Calculated properties

CuTlSeS (P-4) by PET-MAD-S 1.6 (machine-learned potential) -> lowest zone-center optical phonon frequency (negative if imaginary) 37.64 cm^-1
SnCd2S3 (Immm) by hybrid DFT (HSE06) (remark: doubtful: it includes the strain energy of another functional's geometry) -> enthalpy of formation -0.50 eV/atom
Mo5Ge3 (I4/mcm), -2.25% uniaxial strain along [110] by DFT (r2SCAN) -> mean transverse normal strain 0.682 %
ordered Mg0.5Zn0.5Se (I-42d) by MS1 -> V/N 24.8 Å3/atom
Y3Si2C2 (I4/mmm) by DFT-PBEsol -> compression modulus 103 GPa
SnGeS3, 2D slab, +1% biaxial strain in its plane by HSE06@PBE -> computed minimum vertical band gap 2.851 eV
HfCrNaTe4 (Cm), spins alternating (010) planes by r2SCAN+rVV10 -> largest local spin magnetic moment μ_spin 3.293 Bohr magnetons
Cu2SrO3 (Pmmn), -2% uniaxial strain along [001] by DFT-PBEsol -> lattice constant a 3.925 Å, lattice constant b 11.46 Å, length of lattice vector c 3.430 Å, ρ 5.654 g/cm^3, mean distance to the closest neighbouring atom 2.005 Å, shortest Cu–neighbor distance in the first coordination shell 1.884 Å
Pt2Ni3B2 (C2/m), at 1.5 GPa by DFT-PBEsol -> reflectance at 589 nm 59.74 %, n(589 nm) 2.534, extinction coefficient k at 589 nm 3.562, n(193 nm) 1.933, extinction coefficient k at 193 nm 1.687
SnC2N2Se2 (P-1) by PBE0-1/3 -> computed minimum vertical band gap 4.149 eV
CdFeGe2As4 (I-4) by MACE-MPA-0 (machine-learned potential) -> enthalpy of formation 0.04 eV/atom
Zr2K2O5 (C2/m) by DFT (r2SCAN) -> ρ 3.423 g/cm^3, mean distance to the closest neighbouring atom 2.108 Å, lattice constant a 12.46 Å, lattice constant b 3.969 Å, length of lattice vector c 6.755 Å, cell angle beta (conventional cell) 98.57 ° [measured: Zr2K2O5 (β, Pnna): density 4.08 g/cm³ (single crystal, X-ray density)]
Mo3SSe5 (Cm) by GFN1-xTB (tight binding) -> directional harmonic mean hole mass ⟨1/mh*⟩⁻¹ 1.623 m_e
Rb2Si2Se5 (C2/c), -1.2% biaxial strain in the (001) plane by hybrid DFT (HSE06) -> V/N 34.2 Å3/atom
MnTaVGe (F-43m) by DFT-PBEsol -> electronic density of states near the Fermi level (within about 0.2 eV) 1.244 states/eV per atom, Fermi velocity averaged over the Fermi surface 2.471 10⁵ m/s
Y4P3Bi (Cmmm) by PET-OMat-S (machine-learned potential) -> modulus of rigidity (Hill average) 44.60 GPa, modulus of elasticity (Hill average) 111.1 GPa, VRH Poisson's ratio 0.245, speed of sound (longitudinal, polycrystalline) 4.908 km s⁻¹, vt (polycrystal) 2.851 km s⁻¹, ΘD (elastic) 322.6 K
Bi2AuNi9 (P4/mmm) by SevenNet-l3i5 (machine-learned potential) -> enthalpy of formation 0.14 eV/atom
ordered Sc2Se1.5Te1.5 (R-3m) by mTASK -> computed E_gap 1.21 eV
Pd12W (Im-3) by EAM (force field) -> speed of sound (longitudinal, polycrystalline) 4.492 km s⁻¹, vt (polycrystal) 1.876 km s⁻¹, ΘD (elastic) 251.3 K
AlTi4N4 (I4/m) by DFT-PBEsol -> electronic density of states near the Fermi level (within about 0.2 eV) 0.425 states/eV per atom, modulus of rigidity (Hill average) 136.1 GPa, modulus of elasticity (Hill average) 342.4 GPa, elastic stiffness c11 383.0 GPa, elastic stiffness c12 180.8 GPa, elastic stiffness c13 115.8 GPa
Ni4Fe3Hf2 (C2/m) by PET-OMat-S (machine-learned potential) -> V/N 12.8 Å3/atom
Al2In5N3Sb4 (R3m) by DFT (r2SCAN) -> enthalpy of formation 0.13 eV/atom
Ag3PdLa4 (Pmm2), +0.75% biaxial strain in the (001) plane by DFT-PBEsol -> electronic density of states near the Fermi level (within about 0.2 eV) 0.980 states/eV per atom, strain energy 0.454 meV/atom, avg. in-plane stress (+ = tension) 0.422 GPa
SnFeLaSrO6 (Pc) by hybrid DFT (HSE06) (remark: not the ground state) -> V/N 12.7 Å3/atom
dinickel germanide (P4/nmm), +2% biaxial strain in the (001) plane, other dimensions held by DFT (r2SCAN) -> electronic density of states near the Fermi level (within about 0.2 eV) 0.274 states/eV per atom, strain energy 10.51 meV/atom, avg. in-plane stress (+ = tension) 6.834 GPa
AlLuB2O6 (R-3) by hybrid DFT (HSE06) -> V/N 9.5 Å3/atom
CaSnCl4 (C2/m) by HSE06+BSE -> lowest direct exciton binding energy 0.471 eV, optical gap (lowest bright exciton) 3.455 eV, refractive index at 589 nm including excitonic effects 2.178
GaHf4V3 (Pmmm) by DFT (r2SCAN) -> net spin moment 0.99 μ_B/atom
ZnPt5P (P4/mmm), at 2.5 GPa by DFT (LDA) -> computed E_gap 0.00 eV
ZnFe3 (Fm-3m) by SevenNet-l3i5 (machine-learned potential) (remark: doubtful: the cell is unstable against strain in DFT) -> elastic stiffness c11 195.8 GPa, elastic stiffness c12 198.9 GPa, elastic stiffness c44 54.98 GPa
Pd2PuSi2 (I4/mmm), +0.8% biaxial strain in the (110) plane by DFT-PBEsol (remark: doubtful: the result may have an error that comes from the set-up or the analysis) -> largest local spin magnetic moment μ_spin 4.840 Bohr magnetons
AlMn3Ta2 (P4/mmm), -3.6% biaxial strain in the (110) plane by LDA (VWN) -> electronic density of states near the Fermi level (within about 0.2 eV) 0.949 states/eV per atom, spin polarisation of the electronic states near the Fermi level -53.02 %, largest local spin magnetic moment μ_spin 0.678 Bohr magnetons